First-principles data

When the reaction Ru(PhEt)(Et-chd) → C16H21Ru* + H* (by C-H scission, and then H2O leaves to the gas, taking the surface's OH with it; Ru(PhEt)(Et-chd) = (1-ethyl-1,4-cyclohexadiene)(ethylbenzene)ruthenium) on model of the native oxide film on cobalt, wurtzite CoO(0001) with bridging OH at a surface density of 5.7 nm⁻² (1.40 nm² supercell) is calculated with HSE06-D3(BJ)//r2SCAN+rVV10 (remark: r2SCAN+rVV10 missed its lab check on barriers; a lower path may exist; crowded by its periodic images), the activation barrier from the adsorbed state is 1.34 eV.
We ran r2SCAN+rVV10 on the reaction C5H9O2* + H2 → tBuCOOH + H* at a full inhibitor layer of pivalic acid (bound by tBuCOOH → C5H9O2* + ½ H2; 3.8 per nm²) on Ru (0001), bare (1.57 nm² supercell) (remark: this method missed its lab check on layers' densities and losses; a bond of the adsorbed molecule is much longer than in the gas) and found that its activation barrier from the adsorbed state is 0.75 eV.
When the reaction Ru(EtCp)2 → Ru(EtCp)* + EtCp* (Ru(EtCp)2 = bis(ethylcyclopentadienyl)ruthenium) on Ru(0001) surface covered by disordered RuO2 with 3.8 OH/nm² (Ru native-oxide model) (1.57 nm² supercell) is calculated with r2SCAN+rVV10 (remark: this method missed its lab check on barriers; a lower path may exist; one patch of a glass that a learned potential made; the saddle covers only part of the step), the activation barrier from the adsorbed state is 1.52 eV and the E_TS relative to the separated reactants is 0.23 eV.
We ran rev-vdW-DF2//r2SCAN+rVV10 on the reaction Ru(EtCp)* + H2 → RuH(EtCp)* + H* (with that H on an atom that held the fragment) on Cu2O(100) with 5.6 bridging OH per nm² (a model of copper's native oxide), carrying the product of O-H* + Ru(EtCp)(NC4H4) → O-Ru(EtCp)* + pyrrole (1.43 nm² supercell) (remark: not checked against measurements; a lower path may exist; the precursor's own reaction is doubtful) and found that its activation barrier from the adsorbed state is 1.02 eV and its E_TS relative to the separated reactants is 0.92 eV.
When the reaction Mo(NMe2)3* + H2 → MoH(NMe2)2* + HNMe2 on amorphous WO3 with 4.1 OH per nm² (a model of tungsten's native oxide), carrying the product of O-H* + Mo(NMe2)4 → O-Mo(NMe2)3* + HNMe2 (1.46 nm² supercell) is calculated with r2SCAN+rVV10 (remark: not checked against measurements; one patch of a glass that a learned potential made; the precursor's own reaction is doubtful), the activation barrier from the adsorbed state is 0.93 eV, the E_TS relative to the separated reactants is 0.85 eV, the reaction energy to the adsorbed products, relative to the separated reactants is -0.19 eV, the overall reaction energy, separated reactants to separated products is 0.93 eV and the E_des of the gaseous product is 1.12 eV.
When the reaction C5H9O2* + H2O → tBuCOOH + OH* at a full inhibitor layer of pivalic acid (bound by tBuCOOH + OH* → C5H9O2* + H2O; 3.3 per nm²) on amorphous HfO2 with 6.7 OH per nm² (1.19 nm² cell) is calculated with r2SCAN+rVV10 (remark: this method missed its lab check on layers' densities and losses; a higher saddle may lie on the way; includes a rearrangement of the surface; one patch of a glass that a learned potential made), the activation barrier from the adsorbed state is 1.12 eV.
When the reaction RuH(PhEt)* + H2 → RuH(H2)* + PhEt on Si(100)-(2×1), with one H on each dimer atom, carrying the product of Ru(PhEt)(Et-chd) → Ru(PhEt)* + Et-chd (1.18 nm² supercell) is calculated with optB88-vdW//r2SCAN+rVV10 (remark: not checked against measurements; a lower path may exist; the precursor's own reaction is doubtful; the products lie above the transition state), the activation barrier from the adsorbed state is 1.19 eV and the E_TS relative to the separated reactants is 1.08 eV.
We ran optB88-vdW//r2SCAN+rVV10 on the reaction MoCl5 → MoCl4* + Cl* at a full inhibitor layer of octylphosphonic acid (bound by OctPO3H2 → PC8H18O3* + ½ H2; 5.9 per nm²) on Mo (110), bare (1.54 nm² supercell) (remark: not checked against measurements; from a constrained structure, not a true saddle; the adsorbed precursor is ionized, so this holds only at about one per cell) and found that its activation barrier from the adsorbed state is 8.65 eV.